First-principles data

Calculations on an In atom (bonded to 5 O; 3.97 Å from the defect) at an O vacancy (charge +2; the missing O was bonded to 4 In; nearest metals In at 2.3 Å, In at 2.7 Å, In at 2.7 Å, In at 2.9 Å and In at 3.5 Å) in a-InZnO (In:Zn = 5:1) with HSE06 on r2SCAN geometries (remark: such values missed their lab check, which had only other elements; a learned potential made the glass; includes a lasting rearrangement of the glass) yield a QCC C_Q for In-115 of -155 MHz. Calculations on an In atom (bonded to 5 O; 2.97 Å from the defect) at interstitial H (charge -1; as a hydroxyl; nearest metals Zn at 2.4 Å, Zn at 2.7 Å, Zn at 2.7 Å, In at 2.8 Å and In at 2.9 Å) in a-InZnO (In:Zn = 2:1) with r²SCAN (remark: such values missed their lab check, which had only other elements; a learned potential made the glass; it may ionize in a larger cell; metals trap two of the electrons, and in HSE06 such forms are almost never as stable as charge +1; includes a lasting rearrangement of the glass) yield a QCC C_Q for In-115 of -63 MHz and an electric-field-gradient (EFG) asymmetry η of 0.46. Calculations on an In atom (bonded to 6 O; 3.63 Å from the defect) at an O vacancy holding one H (charge -1; as H on metal; the missing O was bonded to 1 In and 2 Ga; nearest metals Ga at 1.8 Å, Ga at 2.0 Å, In at 2.5 Å, Zn at 3.3 Å and Ga at 3.4 Å) in amorphous In-Ga-Zn oxide (In:Ga:Zn = 1:4:1) with HSE06 on r2SCAN geometries (remark: such values missed their lab check, which had only other elements; a learned potential made the glass; it may ionize in a larger cell; metals trap two of the electrons, and in HSE06 such forms are almost never as stable as charge +1) yield a QCC C_Q for In-115 of 164 MHz. Calculations on an In atom (bonded to 6 O; 3.91 Å from the defect) at an O vacancy holding one H (charge -1; as H on metal; the missing O was bonded to 3 In; nearest metals In at 1.9 Å, In at 2.0 Å, In at 2.4 Å, In at 3.0 Å and Ga at 3.5 Å) in amorphous oxide with a metal composition of In:Ga:Zn = 3:2:1 with HSE06 on r2SCAN geometries (remark: such values missed their lab check, which had only other elements; a learned potential made the glass; metals trap two of the electrons, and in HSE06 such forms are almost never as stable as charge +1; the sign means little, as η is near 1) yield a QCC C_Q for In-115 of -136 MHz. Calculations on an In atom (neighbours O at 2.08, 2.12, 2.17, 2.20, 2.21 and 2.62 Å; nearest metal Ga at 3.13 Å; 2.52 Å from the defect) at an O vacancy (charge +2; the missing O was bonded to 3 In and 1 Ga; nearest metals In at 2.4 Å, Ga at 2.5 Å, In at 2.5 Å, In at 2.6 Å and Ga at 3.3 Å) in a-InGaO (In:Ga = 2:1) with LAK on r2SCAN geometries (remark: such values missed their lab check, which had only other elements; a learned potential made the glass; includes a lasting rearrangement of the glass) yield a QCC C_Q for In-115 of 282 MHz and an electric-field-gradient (EFG) asymmetry η of 0.35. Calculations on an In atom (bonded to 5 O; 3.62 Å from the defect) at an O vacancy holding one H (charge +1; as H on metal; the missing O was bonded to 2 In and 1 Ga; nearest metals Ga at 1.8 Å, In at 2.5 Å, In at 2.5 Å, Zn at 3.2 Å and In at 3.6 Å) in amorphous oxide with a metal composition of In:Ga:Zn = 5:1:6 with HSE06 on r2SCAN geometries (remark: such values missed their lab check, which had only other elements; a learned potential made the glass) yield a QCC C_Q for In-115 of 379 MHz. With r2SCAN with semicore states, we obtain for an In atom (bonded to 6 O at 2.09 to 2.31 Å) in amorphous In-Ga oxide (In:Ga = 3:1) (defect-free, quenched sample 7) (remark: such values missed their lab check, which had only other elements; a learned potential made the glass) a QCC C_Q for In-115 of -235 MHz. Calculations on an In atom (bonded to 5 O; 2.61 Å from the defect) at interstitial H (charge +1; as a hydroxyl; nearest metals In at 2.6 Å, In at 2.6 Å, In at 2.6 Å, In at 2.7 Å and In at 2.8 Å) in amorphous In2O3 (a-In2O3) with HSE06 on r2SCAN geometries (remark: such values missed their lab check, which had only other elements; a learned potential made the glass) yield a QCC C_Q for In-115 of -155 MHz.